Q: What does r2SCAN give for W-substituted β-Ga2O3 (C2/m, W on Ga sites, W/(W+Ga) = 4.17 at.%, 1.6×10²¹ cm⁻³) (neutral impurity under periodic boundary conditions, site surrounded by 6 O, site-symmetry group m (Cs), cell held at the undoped r2SCAN lattice, without spin-orbit coupling) (remark: the same calculation in HSE06 missed its lab check; dopant states pin the Fermi level, so the carrier count is an estimate)?
A: The optical effective mass along a of the undoped host in the rigid-band approximation at the same electron concentration is 0.325 m0, the b-axis optical effective mass of the pure host with the Fermi level rigidly shifted to give the same electron density is 0.324 m0 and the Drude optical mass along a × b for the undoped host bands rigidly filled with the same number of conduction electrons is 0.312 m0.

Q: What does r2SCAN give for β-Ga2O3 (C2/m) with Sn on 8.33% of the Ga sites (3.2×10²¹ cm⁻³) (periodic array of neutral dopants, site beside 6 O, at the undoped r2SCAN lattice, site symmetry m, no spin-orbit coupling) (remark: the same calculation in HSE06 missed its lab check)?
A: The optical effective mass along a of the undoped host in the rigid-band approximation at the same electron concentration is 0.625 m0, the b-axis optical effective mass of the pure host with the Fermi level rigidly shifted to give the same electron density is 0.583 m0 and the Drude optical mass along a × b for the undoped host bands rigidly filled with the same number of conduction electrons is 0.574 m0.